compound; symmetry; system; method; ionization potential [eV]
rhombohedral Al1 B1 P2(11-20); R3m, rhombohedral; 8.8 Å film; DFT (PBE); 5.1